Simulation summary

pristine molybdenum (110) substrate, surface Mo atom (bonded to 10 Mo, and to 2 C and Ru of the adsorbate; 0.1 Å below the adsorbate-free surface's top heavy atom) beside intact adsorbed tricarbonyl(2,3-dimethylbutadiene)ruthenium, coverage 0.89 × 10¹⁴ cm⁻² by RPBE ΔSCF on r²SCAN+rVV10 geometries (remark: its lab check passed, but had no case like this; at best metastable, as a reacted form is lower) -> Mo 3d5/2 core-level binding energy (CLBE, Fermi-level reference, aligned to one measured peak) 227.47 eV, Mo 3d5/2 relative binding energy (substrate line set to zero) -0.42 eV